We ran RPBE//r²SCAN+rVV10 on the etch step (*Ge)2GeBr2 + H2O(g) → (*Ge)GeBr2(OH) + *GeH (H2O breaking the Ge-Ge back bond; once the site has reacted with 1 Br2) on (100) germanium with a 2×1 dimer reconstruction and every dimer atom singly Br-terminated (lateral cell size: 1.28 nm²) (remark: not checked against measurements; includes the strain of a crowded layer; one ligand starts as a bridge to another atom) and found that its reactant adsorption energy (negative if bound) is 0.39 eV.
When an In atom (neighbours O at 2.15, 2.18, 2.18 and 2.25 Å; H at 1.68 Å; nearest metal Ga at 2.84 Å; 1.68 Å from the defect) at an O vacancy holding one H (charge -1; as H on metal; the missing O was bonded to 1 In and 2 Ga; nearest metals Ga at 1.4 Å, Ga at 1.6 Å, In at 2.4 Å, Ga at 2.8 Å and Ga at 3.4 Å) in amorphous In-Ga-O with In:Ga = 1:5 is calculated with HSE06 on r²SCAN geometries (remark: such values missed their lab check, which had only other elements; a learned potential made the glass; metals trap two of the electrons, and in HSE06 such forms are almost never as stable as charge +1), the ¹¹⁵In quadrupolar coupling constant C_Q is -432 MHz and the quadrupole asymmetry parameter η is 0.30.
We ran r²SCAN+rVV10 on an unsupported 5-cation-layer Hf$_{0.5}$Zr$_{0.5}$O$_{2}$ (111) slab cleaved from the centrosymmetric orthorhombic Pbcn phase (hkl relative to a 4.9 Å × 5.7 Å × 5.2 Å cell, alternating Hf and Zr cation planes, each surface covered with 2 H$_{2}$O per 48 Å² cell) (remark: not checked against measurements; the bare film is only metastable; it may have no barrier to the lower form; sensitive to the arrangement of H; only metastable) and found that its IE shift vs. bare film (from bulk E$_{v}$, avg. of both faces) is -0.01 eV.
When a C atom (in C3H7O; bonded to 3 H and C; one of 2 alike) of reacted AlMe2(OiPr) (split into Al (on N), 2 × CH3 (on Si) and C3H7O (on Si)) on clean β-Si$_{3}$N$_{4}$(0001) surface (coverage 0.67 × 10¹⁴ cm⁻²) is calculated with PBEsol ΔSCF on r²SCAN+rVV10 geometries (remark: not checked against measurements; the surface is metastable, as it has a lower form; other products may be lower), the carbon 1s core-electron binding energy shift (ΔCEBE) relative to C bonded to 3 H and one C in gaseous (CH3)2AlOCH(CH3)2 is -0.47 eV.
When gaseous NEtMe (name: ethylmethylaminyl radical) is calculated with binary-encounter-Bethe (BEB) theory on G0W0 levels//ωB97X-D3(BJ) (remark: not checked against measurements), the ionization rate constant K$_{iz}$ for Maxwellian electrons at T$_{e}$ = 2 eV is 2e-16 m³/s, the ionization rate constant K$_{iz}$ for Maxwellian electrons at T$_{e}$ = 3 eV is 1.8e-15 m³/s, the ionization rate constant K$_{iz}$ for Maxwellian electrons at T$_{e}$ = 5 eV is 1.3e-14 m³/s and the ionization rate constant K$_{iz}$ for Maxwellian electrons at T$_{e}$ = 10 eV is 7.2e-14 m³/s.
We ran ωB97M-V/C-PCM//B3LYP-D4 on the attack of H$_{3}$PO$_{4}$(aq) that breaks the Si–N bond of Si(OH)$_{3}$-NHSiH$_{3}$ (a cluster representing silicon nitride) (1 additional explicit water molecule(s), etchant 1 mol/L, associative pathway) (remark: this method missed its lab check) and found that its ΔG of the reactant complex vs. separated reactants (25 °C) is 21.3 kJ mol⁻¹, its ΔG of TS1 for Si-O bond formation at 25 °C with respect to the separate reactants is 38.2 kJ mol⁻¹, its ΔG(INT) vs. separated reactants (adduct, 25 °C) is -7.4 kJ mol⁻¹, its Gibbs free energy of TS2 (Si–N bond cleavage) relative to the separated reactants at 25 °C is 11.7 kJ mol⁻¹ and its Gibbs energy ΔG of the post-reactive complex relative to the reactants at infinite separation (25 °C) is -34.5 kJ mol⁻¹.
We ran HSE06 on r²SCAN geometries on an H atom (of a hydroxyl; nearest O at 0.989 and 1.82 Å; its O has Ga at 2.10 Å (which has 6 O), In at 2.29 Å (6 O), Zn at 2.32 Å (5 O)) at interstitial H (charge +1; as a hydroxyl; nearest metals Ga at 2.5 Å, Zn at 2.6 Å, Zn at 2.8 Å, In at 2.9 Å and In at 2.9 Å) in amorphous In-Ga-Zn oxide (In:Ga:Zn = 2:3:1) (remark: such values missed their lab check, which had only other elements; a learned potential made the glass) and found that its ²H QCC (C_Q) is 0.225 MHz and its quadrupole asymmetry parameter η is 0.05.
We ran rev-vdW-DF2 on the band of the antisymmetric C-H stretch of CH3 bonded to C (4 modes per cell) at the reacting site after the step ZnEt* → Zn* + Et* (earlier: ZnEt2 dissociates at its bond to Et) on bare Ir(111) (1.0 nm² cell) (remark: such values missed their lab check in r2SCAN+rVV10; the product may have lower forms) and found that its intensity-weighted average harmonic wavenumber is 2936 cm-1.